tetragonal (P42/nmc) ZrO2 with Ca on 3.12% of the cation sites and compensating vacancies on 1.56% of the O sites, clamped to the polar phase's (001) plane at -3% biaxial strain, in its own lowest orientation, one quasi-random Zr31CaO63 cell; r²SCAN+rVV10; average Born effective charge of Ca: 2.55 e; average Born effective charge of Zr: 5.43 e; average Born effective charge of O: -2.71 e
polar o-HfO<sub>2</sub> with 3.12% of the cations replaced by Ca and 1.56% of the O sites left vacant as compensation, (001) growth plane, 0% biaxial strain, disorder represented by a single quasi-random Hf<sub>31</sub>CaO<sub>63</sub> supercell; r²SCAN+rVV10; average Born effective charge of Ca: 2.55 e; average Born effective charge of Hf: 5.17 e; average Born effective charge of O: -2.58 e